Simulation summary

* O2Pb4SeTe (space group Amm2): DFT-HSE06 calculated band gap 0.9 eV
* NpNi2Ge2 (neptunium nickel germanide) (space group P4/mmm), +0.5% axial strain in the [001] direction: DFT-HSE06 calculated band gap 0.0 eV